DFT results

| compound | space group | system | theory | onset of strong absorption (10 per μm) [eV] | reflectance at 589 nm [%] | refractive index at 589 nm | extinction coefficient at 589 nm | refractive index at 193 nm | extinction coefficient at 193 nm |
|---|---|---|---|---|---|---|---|---|---|
| SrPbZn2O2S2 | P3m1, #156 | ε_[11-20] = +1.2%, uniaxial | HSE06 | 4.018 | 17.06 | 2.407 | 0.000 | 2.337 | 1.495 |